Computed values

formula, symmetry, method, result
Ti3RuRh2, P4/mmm, r2SCAN meta-GGA, resistivity times mean free path along worst axis 17.2 ×10⁻¹⁶ Ω m²
LiTl3U2S6, C2/m, HSE06 hybrid DFT, calculated least direct gap 2.28 eV
Sr3Pd3Si, C2/m, r2SCAN meta-GGA, field gradient Vzz (Si) 1.92 ×10²¹ V/m²; field gradient's asymmetry (Si) 0.81
ScZr14Ta, Amm2, r2SCAN meta-GGA, "electrons per atom (filled shells, Sc 3d) 1.7; band centre from the Fermi level (filled shells, Sc 3d) -1.20 eV; electrons per atom (filled shells, Zr 4d) 3.1; band centre from the Fermi level (filled shells, Zr 4d) -1.40 eV; electrons per atom (filled shells, Ta 5d) 4.1; band centre from the Fermi level (filled shells, Ta 5d) -1.53 eV"
La4Sb2AsTe, P2/m, r²SCAN+rVV10, nearest neighbours (La–As) 3.14 Å; nearest neighbours (La–Sb) 3.18 Å; nearest neighbours (La–Te) 3.24 Å
ScHf2Co, Cmcm, r2SCAN meta-GGA, plasma frequency 2.30 eV; rms Fermi velocity 2.00 ×10⁵ m/s; resistivity times mean free path 20.6 ×10⁻¹⁶ Ω m²; lowest plasma frequency 2.20 eV; highest plasma frequency 2.41 eV; resistivity times mean free path along best axis 18.7 ×10⁻¹⁶ Ω m²
FrPdAtO6, P312, r2SCAN meta-GGA, formation energy -0.57 eV/atom
Sr3Fe2SnO9, P-3m1, r²SCAN+U, absorption of a small sphere in water (400 to 700 nm) 14 μm²/μm³; absorption of a small sphere in water (700 to 1350 nm) 13 μm²/μm³